Q: What does HISS give for a trivalent silicon defect (neighbors: 2 Ge + 1 O) near the interface of Si-lattice-matched strained Si₀.₇₅Ge₀.₂₅(001) with a HfO₂-on-SiO₂ dielectric (0.4 Å into the Si0.75Ge0.25 from interface 4, the lower (001) face of Si0.75Ge0.25 against SiO2, total charge 0, reaction: Si-H + H′2 → Si-H′ + HH′) (remark: one path at one site in one model; the reactants have a lower arrangement; the same calculation in HSE06 missed its lab check)?
A: The forward barrier is 1.86 eV and the reaction energy (final less initial state) is -0.64 eV.

Q: What does r²SCAN give for the (112) APB in RuTi (space group Pm3̄m, No. 221) (with a shift of 1/2[11-1]) (remark: this method missed its lab check)?
A: The fault energy is 1468 mJ/m².

Q: What does ωB97M-V/SMD//B3LYP-D4 with no outer waters give for [In(C₇H₆N₂)(H₂O)₅]³⁺ dissolved in water (octahedral, singlet, ligand bound by 1 ring N, protonated at ring N; ligand, in any protonation state: benzimidazole)?
A: The HOMO energy is -9.283 eV, the LUMO energy (may be a diffuse state) is -0.064 eV, the continuum solvation energy is -1745.7 kJ/mol and the dipole moment (about the center of mass) is 13.87 D.

Task: estimate the PBEsol on r2SCAN geometries result for the mean line of the regular O atoms 3 to 5.5 Å from the metal in the monoclinic HfO2(010) in a stack of monoclinic HfO2(010) between Pt(111) electrodes (remark: one small model of the interface).
Answer: standard deviation over atoms of the initial-state O 1s shift 0.23 eV

Task: estimate the RPBE result for the Cu vacancy on Al-terminated D513 Cu2Al3(0001) (ideal cut) (remark: not checked against measurements; its lowest form is Al vacancy plus Al on Cu's site; another, rearranged cut of this plane is lower; this ideal face wouldn't be stable in equilibrium).
Answer: effective formation energy (against the bulk, stoichiometric crystal at 300 °C) 0.85 eV

Q: What does B2GP-PLYP-D3(BJ)//ωB97X-D3(BJ) give for the gas-phase dissociation Ru(allyl)I(CO)2 → Ru(allyl)(CO)2 + I (remark: not checked against measurements)?
A: The bond dissociation energy at 0 K is 2.29 eV.

Q: What does ωB97M-V//ωB97X-D3(BJ) give for the gas-phase dissociation InH3(NHMe2)⁻ (in loosely held pieces) → InH3⁻ + HNMe2 (remark: not checked against measurements; the ion is at best metastable; a dipole-bound anion wouldn't show in this basis)?
A: The dissociation energy at 0 K is 0.28 eV.

Task: estimate the PBEsol result for Ta (space group Im-3m) (in tension along [111], other stresses relaxed) (remark: past the first instability in r2SCAN).
Answer: true tensile stress (at 22.5% tensile strain) 24.6 GPa, true tensile stress (at 25% tensile strain) 26.4 GPa, true tensile stress (at 27.5% tensile strain) 28.0 GPa, true tensile stress (at 30% tensile strain) 29.2 GPa, true tensile stress (at 32.5% tensile strain) 29.9 GPa and true tensile stress (at 35% tensile strain) 30.2 GPa

Task: estimate the r2SCAN+rVV10 result for the etch step (*N)2(*NH)SiF + HF(g) + HF(g) → (*N)(*NH)SiF2 + *NH + HF(g) (HF breaking the Si-N back bond (to *N), with a second HF as the proton's relay) on β-Si₃N₄(0001) with 6.0 × 10¹⁴ OH/cm² and 6.0 × 10¹⁴ NH/cm² (1.50 nm² cell) (remark: the surface is metastable, as it has a lower form).
Answer: zero-point correction to the activation barrier (from the adsorbed state) -0.03 eV, zero-point correction to the transition-state energy (relative to the separated reactants) 0.13 eV, zero-point correction to the co-adsorption energy of both molecules before reaction 0.16 eV and zero-point correction to the reaction energy (from the separated reactants to the separated products) 0.11 eV

Task: estimate the HSE06 result for a pair made of a substitutional C dopant and the vacancy in c-Si (charge +1, spin 1/2, about C3v symmetry, nucleus: Si with 1 C at 1.91 Å and 3 Si at 2.38 to 2.41 Å, 1.91 Å from the atom with the most spin, mean of 3 alike) (remark: sensitive to the k-mesh; the isotropic part lacks core polarization).
Answer: principal ²⁹Si hyperfine value (smallest in size) 33.0 MHz, principal ²⁹Si hyperfine value (middle in size) 33.7 MHz and principal ²⁹Si hyperfine value (largest in size) 35.8 MHz

Task: estimate the B2GP-PLYP-D3(BJ)//ωB97X-D3(BJ) result for the gas-phase dissociative electron attachment e⁻ + Si(iPr)F3 → Si(iPr)F2 + F⁻ (remark: not checked against measurements).
Answer: thermochemical threshold energy at 0 K 3.60 eV

Q: What does HSE06 (partly with r2SCAN force constants) + T-matrix and Boltzmann transport give for P on Si's site in 4H-SiC (space group P63mc) (4H polytype, quasi-cubic (k) Si site, charge +1, no free-carrier scattering, 1e20 defects/cm³) (remark: the same calculation in r2SCAN missed its lab check on dopants that give free carriers)?
A: The mean phonon-defect scattering rate from the mass change alone (2 THz) is 0.00076 ns⁻¹, the mean phonon-defect scattering rate from the mass change alone (3 THz) is 0.0041 ns⁻¹, the mean phonon-defect scattering rate from the mass change alone (4 THz) is 0.014 ns⁻¹, the mean phonon-defect scattering rate from the mass change alone (6 THz) is 0.092 ns⁻¹, the mean phonon-defect scattering rate from the mass change alone (8 THz) is 0.64 ns⁻¹ and the mean phonon-defect scattering rate from the mass change alone (12 THz) is 1.9 ns⁻¹.